First-principles data

Task: estimate the Meep, on r²SCAN+U with the gap of HSE06 result for copper titanate (CuTiO3) (space group P-1, #2) (gap: HSE06, wavelength: 193, period: 100, width: 27, height: 150).
Answer: wire-grid extinction ratio at 193 nm 38.2 dB and wire-grid transmittance at 193 nm 35 %

Task: estimate the Meep, on PBEsol result for La7Mg2N8 (space group P-3m1) (gap: HSE06, wavelength: 193, period: 100, width: 30, height: 150).
Answer: wire-grid extinction ratio at 193 nm 34.8 dB and wire-grid transmittance at 193 nm 26 %

Task: estimate the Meep, on r²SCAN result for Ir3KNi2S8 (space group C2/m, #12) (gap: HSE06, wavelength: 193, period: 100, width: 30, height: 150).
Answer: wire-grid extinction ratio at 193 nm 33.3 dB and wire-grid transmittance at 193 nm 27 %

Task: estimate the Meep, on r²SCAN+rVV10 with the gap of HSE06 result for InO6Sb3 (space group Ia-3, #206).
Answer: wire-grid extinction ratio at 193 nm 30.4 dB and wire-grid transmittance at 193 nm 31 %